Calculated properties

HfNSc3 (space group P-3m1) | r²SCAN | ΔHf -0.8 eV per atom
AlPSZn (space group Cc) | r²SCAN | ΔHf -0.8 eV per atom
As2O9Sr5 (space group P21) | HSE06 | ΔHf -2.4 eV per atom
Co5GaSb2 (space group P63mc) | r²SCAN | ΔHf 0.1 eV per atom
Al3MoO6 (space group P21/m) | r2SCAN+U | ΔHf -3.0 eV per atom
K2CuGaAs2 (space group P42/m) | r2SCAN+rVV10 | ΔHf -0.5 eV per atom
FMg16NaTe31Zn15 (space group Cm) | HSEsol | ΔHf -0.8 eV per atom
Na2Cu17 (space group P4/nmm) | r2SCAN+rVV10 | ΔHf 0.0 eV per atom